Calculated properties

| formula | symmetry | theory | remark | result |
|---|---|---|---|---|
| La3Nb2Ge2 | Pmma | DFT-r2SCAN | - | volume 26 Å³/atom |
| SrSb2Te4 | R-3m | DFT-r2SCAN | - | volume 35 Å³/atom |
| TeSe2 | P31 | G₀W₀@HSE06 with spin-orbit coupling | - | signed inversion gap at the G0W0 level (negative when bands are inverted) 1.20 eV |
| RuIrTaSe6 | Pmn21 | r2SCAN+rVV10 | the magnetic order is undecided | magnetic moment 0.0 μB/atom |
| Mn3CoIr24 | R-3m | DFT-r2SCAN | - | G 202 GPa; modulus of elasticity 502 GPa |
| Li3MgBe2P3 | I4mm | DFT-HSE06 | - | calculated band gap Eg 0.5 eV |
| LaFe4Si2 | P63/mmc | DFT-r2SCAN | - | E_f -0.4 eV atom⁻¹ |
| Sc(AsF6)F2 | P-1 | HSE06+D3 | - | magnetic moment 0.0 μB/atom |
| Ca2CoO4 | Fddd | DFT-HSE06 | - | calculated band gap Eg 2.9 eV |
| ZrNbFe2Co2Ga2 | P-4m2 | r2SCAN+rVV10 | - | volumetric mass density 8.52 g cm⁻³; E_hull (compound itself excluded from the hull) 148 meV per atom; cohesive energy 5.10 eV atom⁻¹; density of states at the Fermi energy 0.41 per eV per atom |
| lithium tetrabromogallate (13-3) | P21/c | r2SCAN+rVV10 | - | γ_surf 0.1 J/m² |
| Ag2BiGeO5 | Pbca | r2SCAN+rVV10 | - | volumetric mass density 7.21 g cm⁻³; E_hull (compound itself excluded from the hull) 82 meV per atom; cohesive energy 4.04 eV atom⁻¹ |